At the r2SCAN+rVV10 level, trigonal AgMgI3 (P-31m, #162) shows a ⟨q_Bader⟩(Ag) of 0.31 e, a ⟨q_Bader⟩(Mg) of 1.67 e and a ⟨q_Bader⟩(I) of -0.66 e.
According to r2SCAN meta-GGA, chalcopyrite zinc silicon nitride has an electric field gradient Vzz at N of -1.27 ×10²¹ V/m², a (Vxx − Vyy)/Vzz at the N site of 0.67, a magnitude of the N quadrupole coupling constant of 0.628 MHz and a frequency of the uppermost N NQR line of 0.577 MHz.
According to r2SCAN meta-GGA, Nb6SbTe (Pm-3) has a calculated band gap of 0.00 eV.
According to r2SCAN+rVV10, orthorhombic CsAgThS3 (Cmcm, #63) has a ΔEf of -1.66 eV/atom.
At the HSE06 hybrid DFT level, cubic NaLi3Mg4F12 (Im-3, #204) shows a calculated smallest valence-to-conduction band separation at the same k-point of 9.72 eV and a calculated band gap with SOC of 9.63 eV.
At the r2SCAN meta-GGA level, ScZrSe3 (P-6c2) (remark: metallic, and in good metals electrons carry most of the heat) shows a K/μ of 1.29, a longitudinal sound velocity vL of 4.31 km s⁻¹, a shear wave velocity of 2.66 km s⁻¹, an average sound speed v_avg of 2.94 km s⁻¹, a Debye temperature θD of 301 K and a theoretical minimum κL of 0.64 W/m·K.
At the r2SCAN + spin-orbit coupling level, beta-trigermanium tetranitride (P6_3/m, #176) shows a spin splitting of the valence band of 0.00 meV, a spin-splitting parameter α of the valence band of 0.00 eV Å, a spin-orbit-induced spin splitting in the conduction band of 0.00 meV and a k-linear conduction-band spin-splitting coefficient of 0.00 eV Å.
According to r2SCAN+rVV10, Ba2GaGeAs (Pmmn) has a λ_dip (reflectance) of 690 nm and a reflectance at the local minimum of the reflection spectrum of 34 %.
According to r2SCAN meta-GGA, tetragonal La2MgAg4Zn3 (P-4m2, #115) has an electric field gradient Vzz at La of 3.69 ×10²¹ V/m², a (Vxx − Vyy)/Vzz at the La site of 0.03, a magnitude of the La quadrupole coupling constant of 18.4 MHz, a frequency of the uppermost La NQR line of 3.94 MHz, an electric field gradient Vzz at Mg of -0.76 ×10²¹ V/m² and a (Vxx − Vyy)/Vzz at the Mg site of 0.00.
At the r2SCAN meta-GGA level, tetragonal CaIr4Ge2 (P4_2/mnm, #136) shows a R at λ = 450 nm of 55 %, a R at λ = 550 nm of 52 %, a R at λ = 633 nm of 52 % and a R at λ = 650 nm of 53 %.
According to HSE06 hybrid DFT, triclinic Ca2CrWO6 (P-1, #2) has a calculated smallest valence-to-conduction band separation at the same k-point of 0.99 eV.
According to r2SCAN meta-GGA, orthorhombic NbCoAu (Cmcm, #63) has a ρ × λ (worst axis) of 34.7 ×10⁻¹⁶ Ω m².